DFT results

orthorhombic Ir1 N2 Sn1 Sr2 [Pmmm] by PBEsol (remark: without LO-TO splitting) -> highest-frequency Γ mode without LO–TO splitting 849 cm⁻¹
tetragonal Ni2 Si2 Yb1 [I4/mmm], (100) plane strained biaxially by +1.5% by PBEsol (remark: without LO-TO splitting) -> highest-frequency Γ mode without LO–TO splitting 375 cm⁻¹
Sn2PtS3Se3 [Cm] by r²SCAN+rVV10 (remark: without LO-TO splitting) -> highest-frequency Γ mode without LO–TO splitting 329 cm⁻¹
orthorhombic Cu2 Ta1 [Immm] by PBEsol (remark: without LO-TO splitting) -> highest-frequency Γ mode without LO–TO splitting 215 cm⁻¹
AgO [P42/mmc] by vdW-DF (remark: without LO-TO splitting) -> highest-frequency Γ mode without LO–TO splitting 417 cm⁻¹
OsRuFe2P8 [C2/m], -1% uniaxial strain along [001] by PBEsol (remark: without LO-TO splitting) -> highest-frequency Γ mode without LO–TO splitting 513 cm⁻¹
tetragonal Al2 La4 O1 [I4/mmm] by SevenNet-0 (machine-learned potential) (remark: without LO-TO splitting) -> highest-frequency Γ mode without LO–TO splitting 205 cm⁻¹
TaZnGa2 [P4/mmm] by PBEsol (remark: without LO-TO splitting) -> highest-frequency Γ mode without LO–TO splitting 221 cm⁻¹